First-principles data

| formula | case | theory | remark | result |
|---|---|---|---|---|
| clean W(110) vs. a-Si$_{3}$N$_{4}$ bearing 4.3 NH$_{2}$/nm² and 4.3 NH/nm² | initial uptake of tetrakis(tert-butoxo)hafnium after the inhibitor 3-hexyne (100 Pa; a layer with a one-molecule gap in each cell wherever it stays), precursor at 10 Pa | transition-state theory on r2SCAN+rVV10 (no better than guessing on published processes) | this method missed its lab check on sticking probabilities; first steps on ideal surfaces, not a film's selectivity; one patch of a glass that a learned potential made; the slab has a lower form; this approach missed its lab check on selectivity; uptake on W(110) is rough | log10 uptake rate on W(110) minus log10 uptake rate on Si$_{3}$N$_{4}$ at 150 °C -9.0; log10 uptake rate on W(110) minus log10 uptake rate on Si$_{3}$N$_{4}$ at 250 °C -8.1; log10 uptake rate on W(110) minus log10 uptake rate on Si$_{3}$N$_{4}$ at 350 °C -6.8 |
| amorphous TiO$_{2}$ with 4.1 OH per 100 Å² of surface | reaction HfCl4 → HfCl4* (between the inhibitors) at a full inhibitor layer of trimethoxy(propyl)silane (bound by Si(nPr)(OMe)3 + H* → SiC5H13O2* + CH4O; 2.0 per nm²), 1.46 nm² cell | rev-vdW-DF2//r2SCAN+rVV10 | not checked against measurements; one patch of a glass that a learned potential made | reaction energy to the adsorbed products, relative to the separated reactants -1.55 eV |